First-principles data

[PBEsol] tetragonal Co2NbTaSi2 (#115), +0.75% isotropic strain within the (001) plane (remark: doubtful): mean electronic relative permittivity = 21.07, long-wavelength refractive index (mean over directions) = 4.590
[PBEsol] In2SSe2 (C2/m) (remark: doubtful): mean electronic relative permittivity = 10.49, mean lattice thermal conductivity at 300 K = 0.772 W/(m K), mean lattice thermal conductivity at 300 K with a single isotope of each element = 0.773 W/(m K), long-wavelength refractive index (mean over directions) = 3.239
[r2SCAN+D3(BJ)] RbKCa2Sb2 (P4mm): mean electronic relative permittivity = 5.431, long-wavelength refractive index (mean over directions) = 2.330
[PBEsol] monoclinic AlBi2Ca2BO8 (#8): mean electronic relative permittivity = 4.496, long-wavelength refractive index (mean over directions) = 2.120
[r2SCAN] triclinic Y4SeS5 (#2): mean electronic relative permittivity = 5.696, long-wavelength refractive index (mean over directions) = 2.387
[PBEsol] monoclinic ScRbGeBr2Cl4 (#5): mean electronic relative permittivity = 3.463, long-wavelength refractive index (mean over directions) = 1.861
[PBEsol] tetragonal InCuZnMgS4 (#82), [001]–[110] shear strain: +6.75% (remark: doubtful): mean electronic relative permittivity = 7.104, long-wavelength refractive index (mean over directions) = 2.665
[EV93] tetragonal Cu2BeSiS4 (#121), +2% isotropic strain within the (100) plane: mean electronic relative permittivity = 6.685, long-wavelength refractive index (mean over directions) = 2.586
[PBEsol] trigonal Zn5MgO6 (#156) (remark: doubtful): mean electronic relative permittivity = 4.685, long-wavelength refractive index (mean over directions) = 2.164
[PBEsol] Mg2Cd2Se3S (P1): mean electronic relative permittivity = 6.134, long-wavelength refractive index (mean over directions) = 2.477
[r2SCAN] rhombohedral SrBaI3Cl (#160): mean electronic relative permittivity = 3.344, long-wavelength refractive index (mean over directions) = 1.829, birefringence (extraordinary less ordinary index) = -0.004
[N12] rhombohedral InAg2NaCl6 (#146), -1.5% isotropic strain within the (0001) plane: mean electronic relative permittivity = 3.428, long-wavelength refractive index (mean over directions) = 1.851
[PBEsol] cubic Pt3PdHf4Ge4 (#215) (remark: doubtful): mean electronic relative permittivity = 17.27, long-wavelength refractive index (mean over directions) = 4.156
[PBEsol] rhombohedral Mg2Cd3S4Se (#160) (remark: doubtful): mean electronic relative permittivity = 5.638, long-wavelength refractive index (mean over directions) = 2.374
[r2SCAN+D3(BJ)-ATM] BaSrCdAs2 (Cmc21) (remark: doubtful): mean electronic relative permittivity = 9.149, long-wavelength refractive index (mean over directions) = 3.025
[PBEsol] orthorhombic RbO2Cl (#63): mean electronic relative permittivity = 2.591, long-wavelength refractive index (mean over directions) = 1.610
[PBEsol] orthorhombic Al6AsSb5 (#25) (remark: doubtful): mean electronic relative permittivity = 11.68, mean lattice thermal conductivity at 300 K = 25.88 W/(m K), mean lattice thermal conductivity at 300 K with a single isotope of each element = 26.25 W/(m K), long-wavelength refractive index (mean over directions) = 3.418
[r2SCAN+D3(BJ)-ATM] monoclinic Sn2Ca3SrO8 (#6): mean electronic relative permittivity = 3.668, long-wavelength refractive index (mean over directions) = 1.915
[PBEsol] SnO2 (P1): mean electronic relative permittivity = 2.588, long-wavelength refractive index (mean over directions) = 1.609; vs observed: SnO2 (P42/mnm): refractive index = 1.997 (at 589 nm); SnO2 (rutile, P42/mnm): electronic permittivity = 3.9
[PBEsol] orthorhombic Zn2SeTe (#26) (remark: doubtful): mean electronic relative permittivity = 8.130, mean lattice thermal conductivity at 300 K = 10.25 W/(m K), mean lattice thermal conductivity at 300 K with a single isotope of each element = 10.63 W/(m K), long-wavelength refractive index (mean over directions) = 2.851
[r2SCAN] B3 MgSe: mean electronic relative permittivity = 4.240, long-wavelength refractive index (mean over directions) = 2.059, birefringence (extraordinary less ordinary index) = 0.000; vs observed: MgSe (rock salt, Fm-3m): refractive index = 2.44 (at 589 nm); MgSe (rock-salt, Fm-3m): electronic permittivity = 5.95
[r2SCAN+D4] orthorhombic Cd3Be2Se2Te3 (#44), at a pressure of 2 GPa: mean electronic relative permittivity = 6.969, long-wavelength refractive index (mean over directions) = 2.640
[r2SCAN+D3(BJ)] trigonal Nb2YKCs2O8 (#156): mean electronic relative permittivity = 3.155, long-wavelength refractive index (mean over directions) = 1.776, birefringence (extraordinary less ordinary index) = 0.009
[PBEsol] Mg2SnPbS2Se2 (Cm), +2% uniaxial strain along [001], other dimensions held (remark: doubtful): mean electronic relative permittivity = 10.73, long-wavelength refractive index (mean over directions) = 3.276
[r2SCAN] orthorhombic InCaICl2 (#36): mean electronic relative permittivity = 3.882, long-wavelength refractive index (mean over directions) = 1.970
[LDA] orthorhombic VLiMgO4 (#63), at a pressure of 5 GPa: mean electronic relative permittivity = 3.683, long-wavelength refractive index (mean over directions) = 1.919
[r2SCAN] orthorhombic Sr2SiO4 (#70): mean electronic relative permittivity = 2.907, long-wavelength refractive index (mean over directions) = 1.705; vs observed: Sr2SiO4 (monoclinic, P21/c): refractive index = 1.758 (at 589 nm, greatest principal value)
[PBEsol] tetragonal MoZnO4 (#88): mean electronic relative permittivity = 5.588, long-wavelength refractive index (mean over directions) = 2.364, birefringence (extraordinary less ordinary index) = -0.198
[r2SCAN] double perovskite MoMgBa2O6: mean electronic relative permittivity = 4.528, long-wavelength refractive index (mean over directions) = 2.128, birefringence (extraordinary less ordinary index) = 0.000
[PBEsol] K2LiSb (F-43m) (remark: doubtful): mean electronic relative permittivity = 7.596, long-wavelength refractive index (mean over directions) = 2.756
[r2SCAN] rhombohedral IrLiSe2 (#166), fixed LiIrS2 cell (remark: doubtful): mean electronic relative permittivity = 12.53, long-wavelength refractive index (mean over directions) = 3.539
[r2SCAN] tetragonal Al2GaInSb4 (#111) (remark: doubtful): mean electronic relative permittivity = 12.44, mean lattice thermal conductivity at 300 K = 20.81 W/(m K), lattice thermal conductivity across the c axis at 300 K = 21.09 W/(m K), lattice thermal conductivity along the c axis at 300 K = 20.24 W/(m K), mean lattice thermal conductivity at 300 K with a single isotope of each element = 21.07 W/(m K), long-wavelength refractive index (mean over directions) = 3.526